Calculated properties

Task: estimate the r2SCAN meta-GGA result for MgAs3P in Pc.
Answer: effective mass of electrons 0.33 m_0

Task: estimate the DFT (PBEsol) result for Se replacing P (site 2 of 2) in Ga4NP2As in Cm (1 in 8).
Answer: energy of substitution 0.1 eV

Task: estimate the r2SCAN meta-GGA result for the (100) molybdenum boron carbide surface in Cmcm (7.7 Å film).
Answer: mean density of states in a window of roughly ±0.2 eV centred on E_F 0.507 states/eV per atom

Task: estimate the DFT (PBEsol) result for Sc5MoN6 in C2/m.
Answer: θ_D from elastic constants 856.8 K

Task: estimate the TM result for the (010) PbSnSSe surface in P21/m (8.4 Å film).
Answer: theoretical energy gap 1.3 eV

Task: estimate the DFT (PBEsol) result for a (110)-oriented film of V5Cr3 (about 8 Å thick, with Mo for the outermost Cr).
Answer: work function Φ 4.9 eV

Task: estimate the r2SCAN meta-GGA result for the (110) Y5Te surface in P4/mmm (13.4 Å film).
Answer: mean nearest-neighbour distance 3.281 Å, slab thickness between the outermost nuclei 11.50 Å and separation of the closest pair of atoms 3.157 Å

Q: What does HSE06 hybrid DFT give for the (110) aluminium monoxycarbide surface in I-42d (6.2 Å film)?
A: The mean nearest-neighbour distance is 1.823 Å, the slab thickness between the outermost nuclei is 5.428 Å and the separation of the closest pair of atoms is 1.772 Å.

Task: estimate the DFT-LDA result for Hf replacing Ti in Ti2WGe2 in P4/mbm (1 in 12).
Answer: mean density of states in a window of roughly ±0.4 eV centred on E_F 0.457 states/eV per atom

Task: estimate the r2SCAN meta-GGA result for Cd2Hg2Mg3Zn3Se10 in Pm (remark: doubtful: it includes the strain energy of another functional's geometry).
Answer: heat of formation -0.9 eV/atom

Q: What does HSE12s give for the (010) La5IrGa2 surface in Pbam (12.1 Å film)?
A: The work function Φ is 2.6 eV.

Q: What does r2SCAN+rVV10 give for a freestanding sheet of ordered MoS0.5Te1.5 in C2/m (1 layer)?
A: The heat of formation is -0.4 eV/atom.

Q: What does DFT (PBEsol) give for the (110) Hf2TaRu surface in P4/mmm (6.8 Å film)?
A: The work function Φ is 4.3 eV.

Task: estimate the DFT (PBEsol) result for HfAu5 in Cmmm.
Answer: heat of formation -0.3 eV/atom

Task: estimate the HISS result for the (11-20) LuTeH surface in P-6m2 (5.8 Å film).
Answer: theoretical energy gap 1.9 eV

Q: What does r2SCAN meta-GGA give for Mg2CrCo3S8 in R-3m (remark: not the ground state)?
A: The maximum atom-resolved spin moment is 2.815 Bohr magnetons.

Task: estimate the DFT (PBEsol) result for Cu substituting for Au in PdAuSn in I4mm (1 in 9).
Answer: energy of substitution 0.2 eV

Task: estimate the DFT (PBEsol) result for a neutral Cu vacancy defect (site 1 of 7) in Cu14ZnSn in Amm2 (48-atom cell, from the pure elements).
Answer: formation enthalpy 1.3 eV

Task: estimate the HISS result for S replacing Cl in K4HClBr2 in P2/m (1 in 4).
Answer: theoretical maximum bandgap in the neighbourhood of the Fermi energy 3.306 eV, theoretical energy separation between the highest filled and lowest empty states 1.859 eV and total spin magnetic moment of the cell 1 Bohr magnetons

Q: What does DFT-LDA give for the (100) uranium dibismuthide surface in P4/nmm (8.8 Å film) (remark: not the ground state; doubtful: the cells may differ in a second way, such as a distortion that only some of them made, so their differences needn't come from the stated change)?
A: The work function Φ is 4.6 eV.

Q: What does SevenNet-0 (machine-learned potential) give for a neutral Al vacancy defect (site 6 of 6) in Al6P2As3Sb in Pmm2 (24-atom cell, from the pure elements)?
A: The formation enthalpy is 1.7 eV.

Task: estimate the DFT (PBEsol) result for Sr2Ir4AlGe3 in P-4m2.
Answer: mean density of states in a window of roughly ±0.4 eV centred on E_F 0.432 states/eV per atom

Task: estimate the DFT-LDA result for the (110) Cd2OSe surface in Cmc21 (10.8 Å film) (remark: doubtful: the cells may differ in a second way, such as a distortion that only some of them made, so their differences needn't come from the stated change).
Answer: ionization potential 5.7 eV

Q: What does DFT (PBEsol) give for NiAu5Cu6 in Cmmm?
A: The mean density of states in a window of roughly ±0.4 eV centred on E_F is 0.335 states/eV per atom.